{"formula": "SrBiSnI4", "sg": "R-3m, no. 166", "xc": "HSE06", "calculated energy gap [eV]": 0.36}
{"formula": "zinc-blende InSb", "sg": "F-43m, no. 216", "xc": "QSGW with the vertex", "vertex-corrected QSGW band gap [eV]": 0.29, "vertex-corrected QSGW direct band gap [eV]": 0.29, "measured": "band gap = 0.17 eV (sphalerite, 300 K, direct), band gap = 0.17 eV (zincblende, 300 K)"}
{"formula": "CsCu3Se2", "sg": "C2/m, no. 12", "xc": "r²SCAN+rVV10", "crystal density [g/cm³]": 6.31, "decomposition energy ΔEd (compound minus competing phases) [meV atom⁻¹]": 30, "energy of cohesion [eV/atom]": 3.62}
{"formula": "BaTa2O6", "sg": "P63/mcm, no. 193", "xc": "HSE06", "calculated energy gap [eV]": 5.90, "measured": "BaTa2O6 (orthorhombic): band gap = 4.1 eV"}